Calculated properties

[r²SCAN with HSE06 band edges] MgSeO4 in Pnma, O vacancy, site 4c at 0.12 0.25 0.79 (remark: further charges may be stable): no. of unpaired e⁻ (charge +2) = 0.00, no. of unpaired e⁻ (charge +1) = 1, no. of unpaired e⁻ (charge 0) = 0.00
[r²SCAN with HSE06 band edges] V2O3(SeO4)2 in C2/c, vanadium-site vacancy: no. of unpaired e⁻ (charge +3) = 2